Calculated properties

NbFeSe2 (space group #14) by r²SCAN+D3(BJ) -> mean spacing of neighbouring layers 6.629 Å
ordered W0.875Mo0.125 (space group #166), neutral N interstitial (N(i)), cell size N_atoms = 32 by HSE06 -> density of states within about 0.4 eV of the Fermi energy 0.393 states/eV per atom